Formula & System & Method & Remark & Result \\
\hline
gaseous TiCl2(OMe)2 & name: dichlorodimethoxotitanium & ωB97M-V without VV10//ωB97X-D3(BJ) & - & permanent dipole moment (PDM) 4.35 D \\
an isolated pair of neutral S and In atoms & lowest electronic state found, positive if the In end is positive & scalar-relativistic r2SCAN & - & dipole moment at a separation of 0.7 Å 0.23 D; dipole moment at a separation of 0.8 Å 1.03 D; dipole moment at a separation of 0.9 Å 0.76 D; dipole moment at a separation of 1 Å 0.51 D; dipole moment at a separation of 1.1 Å 0.39 D; dipole moment at a separation of 1.2 Å 0.42 D \\
gaseous IrC5H3N2O2, the monomer of Ir2(C3H3N2)2(CO)4 (C3H3N2 has SMILES c1cn[n-]c1) & from the crystal with space group Pnma, 4 formula units per primitive cell, hypothetical packing copied from the Rh analogue & rev-vdW-DF2 & - & magnitude of the molecular dipole 3.49 D \\
an isolated pair of neutral Sn and La atoms & lowest electronic state found, positive if the La end is positive & scalar-relativistic r2SCAN & - & dipole moment at a separation of 0.8 Å -1.37 D; dipole moment at a separation of 0.9 Å 0.47 D; dipole moment at a separation of 1 Å 1.94 D; dipole moment at a separation of 1.1 Å 3.70 D; dipole moment at a separation of 1.2 Å 5.00 D; dipole moment at a separation of 1.3 Å 5.95 D \\
gaseous InF3(NCMe) & NCMe: acetonitrile & PBE0-D3(BJ) & - & dipole moment of the molecule, μ 9.73 D; highest occupied molecular orbital (HOMO) energy -9.81 eV; calculated HOMO-LUMO energy gap 8.37 eV; ZPE 136.3 kJ mol⁻¹; standard absolute molar entropy, 298 K 426 J/(mol K); harmonic frequency of the strongest IR band 603 1/cm \\
gaseous RuH(Me-amd)2(NH2)(CO) & Me-amd: N,N'-dimethylacetamidinate & ωB97X-D3(BJ) & a species has a lower, rearranged form & electric dipole magnitude 3.12 D \\
gaseous W(tBu)F5 & name: (tert-butyl)pentafluorotungsten & ωB97M-V without VV10//ωB97X-D3(BJ) & - & permanent dipole moment (PDM) 3.06 D \\
gaseous Mo(CO)5(PH3) & - & PBE0-D3(BJ) & - & dipole moment of the molecule, μ 3.79 D; highest occupied molecular orbital (HOMO) energy -6.73 eV; calculated HOMO-LUMO energy gap 5.05 eV; ZPE 181.4 kJ mol⁻¹; standard absolute molar entropy, 298 K 528 J/(mol K); harmonic frequency of the strongest IR band 2071 1/cm \\